* BuPO3H2 adsorbed on bare Cu2O(111), adsorbed without dissociation, 0.81/nm²: RPBE-D3//r2SCAN+rVV10 (remark: not checked against measurements) electronic adsorption energy ΔE_ads, exothermic negative -2.40 eV
* trisilylamine adsorbed on bare α-quartz SiO2(0001), closed by siloxane bridges, coverage 0.70 per nm², intact: r2SCAN+rVV10 (remark: not checked against measurements) electronic adsorption energy ΔE_ads, exothermic negative -0.42 eV
* CH2F2 on a Si(100)-(2×1) slab whose dimers each hold one OH and one H, with all OH on the same side of the row, adsorbed without dissociation, 0.85/nm²: ωB97M-V//r2SCAN+rVV10 (remark: not checked against measurements) electronic adsorption energy ΔE_ads, exothermic negative -0.36 eV
* HfCl4 on a Ge(100)-(2×1) slab whose dimers each hold one OH and one H, with all OH on the same side of the row, adsorbed without dissociation, 0.78/nm²: r2SCAN+rVV10 (remark: not checked against measurements; at best metastable, as a reacted form is lower in r2SCAN+rVV10) electronic adsorption energy ΔE_ads, exothermic negative -1.66 eV
* AlMe3 adsorbed on GaN(0001), with three F for every four top Ga atoms, adsorbed without dissociation, 0.95/nm²: HSE06-D3//r2SCAN+rVV10 (remark: not checked against measurements; the slab has an unscreened polarization field; counts from the monomer, though the vapour can be largely dimers; at best metastable, as a reacted form is lower in r2SCAN+rVV10; a bond of the surface opens) electronic adsorption energy ΔE_ads, exothermic negative -3.67 eV
* BH3 on Ir(211): rev-vdW-DF2 (remark: this method missed its lab check; some starts fell apart, so it may be short-lived) adsorbate binding energy (negative = attractive) -2.45 eV
* acetic acid adsorbed on bare α-MoO3(010), adsorbed without dissociation, 0.77/nm²: RPBE-D3//r2SCAN+rVV10 electronic adsorption energy ΔE_ads, exothermic negative -0.35 eV
* PH3 adsorbed on the clean Cu(100) surface, adsorbed without dissociation, 0.99/nm²: RPBE (remark: the same calculation in r2SCAN+rVV10 missed its lab check) electronic adsorption energy ΔE_ads, exothermic negative -0.40 eV
* InEt3 adsorbed on bare amorphous InGaZnO4, adsorbed without dissociation, 0.86/nm²: r2SCAN+rVV10 (remark: not checked against measurements; one small patch, and a learned potential made the glass; at best metastable, as a reacted form is lower in r2SCAN+rVV10) electronic adsorption energy ΔE_ads, exothermic negative -2.09 eV
* Hf(NMe2)4 adsorbed on fluorinated rutile TiO2(110), with 5.2 terminal F and 5.2 bridging F per nm², adsorbed without dissociation, 0.87/nm²: rev-vdW-DF2//r2SCAN+rVV10 (remark: not checked against measurements; the gap nearly closes, so it's sensitive to the cell and method; depends on the slab's thickness; the surface is metastable, as it has a lower form; at best metastable, as a reacted form is lower in r2SCAN+rVV10) electronic adsorption energy ΔE_ads, exothermic negative -2.37 eV
* HCl on substrate-free monolayer h-BN, adsorbed without dissociation, 0.74/nm²: RPA+rSE@PBEsol//r2SCAN+rVV10 (remark: not checked against measurements) electronic adsorption energy ΔE_ads, exothermic negative -0.15 eV
* adsorption system of O2 on hydroxylated In2O3(111) (bixbyite), 3.4 bridging OH nm^-2, adsorbed without dissociation, 0.56/nm²: ωB97M-V//r2SCAN+rVV10 (remark: not checked against measurements) electronic adsorption energy ΔE_ads, exothermic negative -0.20 eV